compound	case	functional	remark	vacuum level of the positively polarized surface relative to the negatively polarized surface [eV]
a free-standing (111) film of 5 cation layers cut from polar orthorhombic (Pca21) HfO2	polar axis c, with 4 × (O replaced by NH) on each face per 45 Å² cell	PBEsol on r2SCAN+rVV10 geometries	not checked against measurements; sensitive to the arrangement of H	-1.46
unsupported (001) nanosheet comprising 3 cationic layers of orthorhombic Pca21-Hf₀.₅Zr₀.₅O₂	P ∥ c, alternating Hf/Zr planes, 1 × (OH⁻ on the P+ face, H⁺ on the P− face) adsorbed per 26 Å²	LDA on r2SCAN+rVV10 geometries	not checked against measurements; sensitive to the arrangement of H	-0.22
unsupported (001) nanosheet comprising 6 cationic layers of orthorhombic Pca21-ZrO₂	bulk polarization along c, both surfaces with 1 H₂O adsorbed apiece per 27 Å² cell, surface polarity assigned as cleaved	HSE06 on r2SCAN+rVV10 geometries	not checked against measurements; the film left that phase as it relaxed, and what it became depends on the search; sensitive to the arrangement of H	-0.09